platinum digermanide in #2, neutral platinum vacancy, cell size N_atoms = 36
functional: DFT-r2SCAN
DOS within ~0.4 eV of E_F: 0.395 states/eV per atom

VCr in Cmmm, (010) surface, 8.3 Å film
functional: LDA (VWN)
remark: doubtful: it includes the strain energy of another functional's geometry
γ_surf: 3.19 J m⁻²

cobalt sulfarsenide in #31, (010) slab, film thickness 13.6 Å
functional: DFT-HSE06
DOS within ~0.2 eV of E_F: 0.109 states/eV per atom

Ni2CoMo in #63
functional: TM
remark: doubtful: it includes the strain energy of another functional's geometry
E_f: -0.03 eV/atom

BiSn3Ni12 in #123
functional: PET-OMat-S (machine-learned potential)
Voigt–Reuss–Hill shear modulus: 67.10 GPa
Hill-averaged Young's modulus: 176.3 GPa
elastic stiffness coefficient c11: 228.3 GPa
elastic stiffness coefficient c12: 123.6 GPa
elastic stiffness coefficient c13: 123.1 GPa
elastic stiffness coefficient c33: 226.3 GPa

LaYGa2 in P4/mmm, (110) surface, 10.2 Å film
functional: DFT-PBEsol
DOS within ~0.2 eV of E_F: 0.676 states/eV per atom

Bi2AuAs in #160, germanium incorporated on the arsenic sublattice, 1 out of 7
functional: DFT-PBEsol
DOS within ~0.4 eV of E_F: 0.442 states/eV per atom

Sc15WSi32 in P1
functional: DFT-r2SCAN
unit-cell edge length a: 7.341 Å
length of lattice vector b: 7.361 Å
c-axis lattice parameter: 14.95 Å

CuAuYSi2 in #119, (100) slab, film thickness 10.1 Å
functional: r2SCAN+SOC
remark: doubtful: it includes the strain energy of another functional's geometry
γ_surf: 1.51 J m⁻²

Pt2Fe in #139, (001) slab, film thickness 11.3 Å
functional: rVV10
DOS within ~0.2 eV of E_F: 0.870 states/eV per atom
spin polarization P close to the Fermi level: -24.82 %
largest local magnetic moment (spin contribution): 2.929 μ_B

MgTiPd in P4/nmm
functional: DFT-r2SCAN
DOS within ~0.4 eV of E_F: 0.573 states/eV per atom

half-Heusler IrTiAs in #216, phosphorus incorporated on the arsenic sublattice, 1 out of 16
functional: GW (G0W0@r2SCAN)
calculated widest band gap in the vicinity of the Fermi level: 0.970 eV
calculated HOMO-LUMO gap: 0.970 eV

PtIr3Zr2Si4 in #115, neutral zirconium vacancy, relative to the pure elements, supercell of 30 atoms
functional: DFT-PBEsol
formation energy: 3.83 eV

Y3CuO in Cmcm, (100) surface, 7.1 Å film
functional: DFT-HSE06
work function Φ: 2.72 eV

Bi2Sr3O in #63, (110) slab, film thickness 3.8 Å
functional: DFT-r2SCAN
work function Φ: 3.77 eV

dizirconium carbide in #166
functional: DFT (LDA)
DOS within ~0.2 eV of E_F: 0.543 states/eV per atom
Fermi velocity averaged over the Fermi surface: 3.839 10⁵ m/s